Cl at the coincidence interface of Mo(110) with O-terminated α-quartz SiO2(0001), most stable interstitial site, one solute atom per 1.19 nm², matched at 17:6 surface cells, rotated by 4.7°, SiO2 strained by -0.9% and -4.3%; r²SCAN (remark: not checked against measurements; an idealized interface, with no sites tried inside the SiO2; the partner has distorted); segregation energy from substitutional solution in bulk molybdenum (negative when the solute is bound): -4.47 eV
the gas-phase ligand exchange IrCp(CO)2 + AlCl3 → IrCl(CO)2 + AlCpCl2; ωB97M-V//ωB97X-D3(BJ) (remark: not checked against measurements; one step's saddle wasn't found in DFT); 298 K enthalpy of the transition structure for elementary step 2 of 2 on the singlet PES relative to infinitely separated reactants: 24.7 kJ/mol
diamond cubic Si in Fd-3m, Nb on Si's site, charge +1, Nb relaxed off the site; GGA-PBEsol (remark: from a small supercell, whose images affect the defect strongly); on-site force constant of Nb along the softest direction: 7.3 eV/Å²; intermediate principal on-site spring constant k$_{mid}$ of niobium: 16.5 eV/Å²; largest eigenvalue of the on-site force-constant matrix of Nb: 16.5 eV/Å²
amorphous In-Zn oxide (In:Zn = 1:5), H atom (neighbours Zn at 1.74 Å (which has 4 O), Zn at 2.23 Å (4 O); nearest O at 2.25 and 2.30 Å) with the most spin in its sphere at interstitial H (charge 0; as H on metal; nearest metals Zn at 1.7 Å, Zn at 2.2 Å, Zn at 2.6 Å, In at 2.6 Å and Zn at 2.6 Å); r²SCAN (remark: a learned potential made the glass; this form is never the stable one in HSE06); A$_{iso}$(¹H): 908 MHz; weakest principal hyperfine coupling to the hydrogen-1 nucleus: 906 MHz; principal value of A(¹H) with the second-largest magnitude: 908 MHz; A$_{max}$(¹H) (hyperfine principal value of largest magnitude): 909 MHz
gaseous Cd(OH), name: hydroxocadmium; PBE0-D3(BJ)//ωB97X-D3(BJ) (remark: not checked against measurements); IE_v: 8.42 eV; adiabatic ionisation energy: 8.37 eV; electron affinity at the fixed neutral geometry: 1.54 eV; adiabatic electron affinity (AEA): 1.66 eV; anion vertical electron detachment energy (VEDE): 1.77 eV
hydroxylated (101) face of α-cristobalite SiO$_2$ with 4.9 OH nm⁻² present as single silanols, band of the torsion of OH bonded to Si (one mode per cell) at the reacting site after the step O-H* + Mo(NtBu)2(NMe2)2 → O-Mo(NtBu)2(NMe2)* + HNMe2, cell area 1.6 nm²; r²SCAN+rVV10 (remark: such values missed their lab check in r2SCAN+rVV10; the product may have lower forms); harmonic vibrational frequency: 863 cm^-1; harmonic frequency with H replaced by D: 620 cm^-1
amorphous 2:3:1 indium-gallium-zinc oxide, Ga atom (bonded to 5 O; 3.50 Å from the defect) (the lower in shift of 2 such) at an O vacancy (charge 0; the missing O was bonded to 1 In and 2 Ga; nearest metals Ga at 1.5 Å, Ga at 1.5 Å, In at 2.3 Å, Ga at 2.7 Å and Ga at 3.5 Å); r²SCAN (remark: not checked against measurements; a learned potential made the glass; with the core hole its sign may differ); initial-state Ga 1s core-level binding energy shift relative to the Ga average in the defect-free film: -0.16 eV; Ga 1s binding energy shift without final-state effects, relative to the same atom in the absence of the defect: 0.37 eV
D019 Al3Y(0001) with a flat, clean surface, single primitive cell in the surface plane, no lateral supercell; r²SCAN (remark: not checked against measurements); electron band-switching probability on reflection: 0.20
pristine ruthenium (0001) substrate, C atom (in C8H10ORu; bonded to 3 H and C) of reacted RuCpEt(CO)2 (split into C8H10ORu (on Ru) and CO (on Ru)), surface coverage 0.99 nm⁻²; RPBE ΔSCF on r²SCAN+rVV10 geometries (remark: not checked against measurements; other products may be lower); core-level C 1s binding-energy shift (relative to C bonded to 3 H and C in gaseous RuCpEt(CO)2, after adding the adsorbate-free surface's work function): -0.78 eV
gas-phase reaction BMe2(CH2tBu) → BMe2 + CH2tBu; a collision-limit estimate on r²SCAN-D4//PBE0-D3(BJ) (remark: not checked against measurements); common logarithm of an upper bound on the high-pressure-limit rate constant in s⁻¹ at 200 °C: -21.3; common logarithm of an upper bound on the high-pressure-limit rate constant in s⁻¹ at 300 °C: -14.0; common logarithm of an upper bound on the high-pressure-limit rate constant in s⁻¹ at 400 °C: -8.8
Hf$_{0.5}$Zr$_{0.5}$O$_2$:Gd (Pca2₁, 6.25% cation-site substitution, 1.56% of O sites vacant for charge balance), (111) film, 0% biaxial strain, Hf$_{15}$Zr$_{15}$Gd$_2$O$_{63}$ SQS cell, homogeneous polarization switching via the tetragonal phase; HSE06 on r²SCAN+rVV10 geometries (remark: not checked against measurements); barrier height for polarization switching: 50.1 meV per formula unit
polar orthorhombic HfO$_2$(111) thin film (space group Pca2_1) with silicon-terminated NiSi$_2$(111) top and bottom electrodes shorted together, 6 cation planes thick, fluorite-type NiSi2 strained to fit the film, abrupt single-domain model, polarization counted from cubic fluorite, at the interface that the polarization points away from; r²SCAN+rVV10 (remark: not checked against measurements; the electrode is strained by up to 6.5%; the film reconstructed here); area-normalised count of contacts from film hafnium to electrode nickel: 4.5 per nm²; smallest interatomic separation between film-side Hf and electrode-side Ni: 3.14 Å; average length of interfacial contacts between Hf atoms of the film and Ni atoms of the electrode: 3.14 Å
body-centered cubic Mo, Au on a lattice site; RPBE (remark: the same calculation in PBEsol missed its lab check); defect relaxation volume: 2.0 Å^3; slope of the defect formation energy versus biaxial strain in the (110) plane (tensile positive): -34 meV/%; dE_f/dε (uniaxial stress ∥ [100], tensile ε > 0): -15 meV/%
germanium-doped tetragonal-phase Hf$_{0.5}$Zr$_{0.5}$O$_2$ (P42/nmc), doping level 6.25% of cation sites, -1% biaxial strain relative to the polar phase's (001) plane, lowest-energy orientation for this phase, one Hf$_{15}$Zr$_{15}$Ge$_2$O$_{64}$ SQS cell; r²SCAN (remark: not checked against measurements; the tetragonal cell has distorted in this method); shortest edge length of the pseudo-cubic unit cell: 4.978 Å; b$_{pc}$ (a$_{pc}$ ≤ b$_{pc}$ ≤ c$_{pc}$): 5.101 Å; pseudocubic long-axis length: 5.249 Å
wurtzite GaN with 50% Sc on the cation sublattice, the Sc atoms occupying only every other basal plane, variable-cell relaxation to zero stress, Ga$_{24}$Sc$_{24}$N$_{48}$ supercell, single-domain state; GGA-PBEsol (remark: not checked against measurements); second-order elastic constant C11: 259 GPa; second-order elastic constant C12: 120 GPa; second-order elastic constant C13: 119 GPa; second-order elastic constant C33: 193 GPa; second-order elastic constant C44: 54 GPa
NH$_2$ on freestanding 1L-WS$_2$, molecular adsorption, coverage 0.72 nm⁻²; rev-vdW-DF2//r²SCAN+rVV10 (remark: not checked against measurements); adsorption energy E$_{ads}$ (negative = exothermic): -0.21 eV
non-crystalline InGaZnO$_4$, O atom (bonded to 1 In, 1 Ga and 2 Zn at 1.88 to 2.14 Å), pristine structure from quench run 6; HSE06 on r²SCAN geometries (remark: such values missed their lab check; a learned potential made the glass); electric quadrupole coupling constant C_Q of the O-17 nucleus: 2.32 MHz
pristine tungsten (110) substrate, F atom (bonded to C, and to W of the surface) of intact adsorbed hexafluoroacetylacetone (enol), surface coverage 0.88 nm⁻²; RPBE ΔSCF on r²SCAN+rVV10 geometries (remark: its lab check passed, but had no case like this); F 1s core-electron binding energy (CEBE) from E$_F$ on a scale anchored to one measured line: 687.20 eV
gaseous Mo(OAc)3⁺, triplet, cation of: tris(acetato)molybdenum; ωB97X-D3(BJ); charge on the Mo atom from Hirshfeld population analysis (HPA): 0.93 e; least positive Hirshfeld charge on one acetato ligand: 0.02 e; most positive Hirshfeld charge on one acetato ligand: 0.03 e; Hirshfeld spin density on Mo: 1.72; lowest Hirshfeld spin population on one acetato ligand: 0.08; highest Hirshfeld spin population on one acetato ligand: 0.10
beta-Si$_3$N$_4$, Ag interstitial, N↑ − N↓ equivalent to 0 μB at q = +1 and 1 μB at q = 0; HSE (remark: such values missed their lab check); emission linewidth at 0 K for hole capture by the 0 charge state: 0.61 eV
Si(OEt)4 adsorbed on hydroxylated wurtzite ZnO(10-10), with 3.0 terminal OH, 3.0 bridging OH and 3.0 H2O per nm², molecular adsorption, coverage 0.75 nm⁻²; r²SCAN+rVV10; net Bader charge of the adsorbate: 0.01 e; ΔE$_{vac}$ on adsorption: -0.25 eV
hydroxylated m-ZrO$_2$($\bar{1}$11) with 4.5 bridging OH/nm², reaction O-H* + Hf(NMe2)4 → O-Hf(NMe2)3* + HNMe2 (Hf(NMe2)4 = tetrakis(dimethylamido)hafnium) at a full inhibitor layer of (dimethylamino)trimethylsilane (bound by SiMe3(NMe2) + H* → SiC3H9* + C2H7N; 3.0 per nm²), 1.33 nm² supercell; rev-vdW-DF2//r²SCAN+rVV10 (remark: not checked against measurements; from a constrained structure, not a true saddle); ΔE‡ relative to the separated reactants: 3.48 eV; activation barrier from the adsorbed state: 4.10 eV; shift of the transition-state energy by the inhibitor, inhibited less uninhibited surface, each at its best site: 5.36 eV
aqueous equilibrium [TaO(OH)4(H2O)]⁻ + C4H6O6 ⇌ [Ta(C4H3O6)(OH)3]⁻ + 3 H2O, ligand, in any protonation state: L-tartrate; PBE0-D3(BJ)/SMD//B3LYP-D4 with 12 explicit outer waters (remark: not checked against measurements, and ωB97M-V/SMD's mean absolute error on binding constants is 1.8 log units); log10(K$_{eq}$) at T = 25 °C: 16.4
SnLi in P2/m, structure optimized with r2SCAN, axes chosen so that c > a > b; r²SCAN + Boltzmann transport with a constant mean free path (remark: this method missed its lab check; the bands' parts of the mean Hall coefficient nearly cancel, so unequal scattering could change even its sign; so anisotropic that a polycrystal's value can lie far from the mean); 1/(e·abs(mean R$_H$)) at 295 K: 5.91 ×10²² cm⁻³; ratio of Hall mobility to mean free path (in nm) at 295 K: 0.774 cm²/(V s)
HfO2/SiO2 on Si(001) (model 2), Si dangling bond (backed by three Si) (charge +1; 1.1 Å into the Si from the Si/SiO2 interface at the channel's upper face; nearest its centre are Si at 0.0 Å, Si at 2.3 Å and Si at 2.3 Å) in a stack; PBEsol on HSE06 geometries (remark: atoms' shifts narrowly missed their lab check; one small model of the interface); defect-induced initial-state Si 2p core-level shift for one atom 3.5 Å from the defect center: 0.21 eV; defect-induced initial-state Si 2p core-level shift for one atom 3.6 Å from the defect center: 0.22 eV; defect-induced initial-state Si 2p core-level shift for one atom 3.7 Å from the defect center: 0.17 eV; defect-induced initial-state Si 2p core-level shift for one atom 3.8 Å from the defect center: 0.18 eV; defect-induced initial-state Si 2p core-level shift for one atom 3.9 Å from the defect center: 0.20 eV; defect-induced initial-state Si 2p core-level shift for one atom 4.1 Å from the defect center: 0.26 eV
amorphous Hf2Si2O5N2, reaction Hf-N + H2O → Hf-OH + H-N of one molecule with one Hf-N bond, at one 2.08 Å bond picked for a low transition state and for a low product, with the attacked Hf bonded to 3 N and 2 O, and the leaving N to 1 Si and 2 Hf at angles of 97° and 117° to the bond; transition-state theory on r²SCAN+rVV10 (remark: not checked against measurements; a learned potential made the glass; other bonds change too; may be several orders of magnitude too high; the search is unsure in glasses with a metal; includes the molecule's move from another atom, where it may react more easily; the attacked bond doesn't fully break; no tunnelling or back reaction); log10(k/s⁻¹) at 25 °C, with the molecule already next to the bond: 12.2
Ti vacancy in a stack of orthorhombic Hf0.5Zr0.5O2 between TiN(111) electrodes, first atomic layer on the electrode side of interface 1, site bound to 3 N, 1 O and 1 Zr, 6.3×10¹³ defects/cm²; LAK (remark: one site in one model; the defect moves or rebonds away from this site; includes another atom's leaving its site; includes a wider rearrangement of the stack; another form of the defect shifts it differently; the oxide holds a little charge at the Fermi level; only its sign was checked against measurements); electron Schottky barrier shift (positive if the effective work function rises): 0.27 eV
gas-phase dissociative ionization e⁻ + Ni(CO)3(NMe3) → Ni(CO)2(NMe3) + CO⁺ + 2 e⁻; PBE0-D3(BJ)//ωB97X-D3(BJ) (remark: not checked against measurements); E$_{th}$ (thermochemical, 0 K): 15.13 eV
SiI$_4$ on NH-covered TiN(111) (θ = 1 ML NH, next-layer N sites), molecular adsorption, coverage 1.08 nm⁻²; rev-vdW-DF2 (remark: not checked against measurements; an idealized termination); adsorption energy E$_{ads}$ (negative = exothermic): -0.79 eV
amorphous 1:3:2 indium-gallium-zinc oxide, Ga atom (bonded to 4 O; 3.69 Å from the defect) at an O vacancy holding one H (charge -1; as H on metal; the missing O was bonded to 3 Ga; nearest metals Ga at 1.4 Å, In at 2.1 Å, Zn at 2.4 Å, Ga at 3.3 Å and Ga at 3.4 Å); HSE06 on r²SCAN geometries (remark: such values missed their lab check; a learned potential made the glass; metals trap two of the electrons, and in HSE06 such forms are almost never as stable as charge +1; the sign means little, as η is near 1); nuclear quadrupole coupling constant C_Q of ⁷¹Ga: -10.1 MHz
intact Zn–O bond near the amorphous HfO$_2$/amorphous InGa$_3$Zn$_2$O$_8$ interface, 0.2 Å into the amorphous InGa3Zn2O8 from interface 2, total charge 0, reaction: Zn-O + H2 → Zn-H + H-O; RPBE (remark: one path at one site in one model; not checked against measurements); activation energy of the forward reaction: 0.09 eV; activation energy of the reverse reaction: 0.76 eV; energy of reaction (final minus initial state): -0.67 eV
gas-phase dissociative ionization e⁻ + TeCl(OiPr) → TeCl + OiPr⁺ (rearranged) + 2 e⁻; CCSD(T)//ωB97X-D3(BJ) (remark: not checked against measurements); E$_{th}$ (thermochemical, 0 K): 8.07 eV